Computed values

| formula | symmetry | theory | result |
|---|---|---|---|
| Zn11AgHf | C2/m, No. 12 | r2SCAN | elastic stiffness C44 78.3 GPa; elastic stiffness C55 64.1 GPa; elastic stiffness C66 64.2 GPa; elastic stiffness C15 -1.1 GPa; elastic stiffness C25 1.9 GPa; elastic stiffness C35 -4.6 GPa |
| MnCrNbO6 | P42nm | r²SCAN+U | density of states effective mass for electrons 1.8 mₑ; 300 K effective density of conduction-band states NC 5.9e+19 cm^-3; splitting between the lowest CB and the next like-spin CB 0.00 eV; hole mass 6.2 mₑ; DOS effective mass m*_DOS (holes) 12 mₑ; effective density of states in the valence band at 300 K 1.1e+21 cm^-3 |
| AlCaNaH6 | F-43m, No. 216 | r2SCAN | Na-site Vzz 0.00 ×10²¹ V/m²; Ca-site Vzz 0.00 ×10²¹ V/m²; Al-site Vzz 0.00 ×10²¹ V/m²; H-site Vzz 0.47 ×10²¹ V/m²; EFG asymmetry parameter η at the H site 0.32; H NQCC (absolute value) 0.032 MHz |
| Sn3PtPdRhLa3 | P-6, No. 174 | r2SCAN | mean imaginary part of the interband dielectric function from 800 to 2500 nm 20 |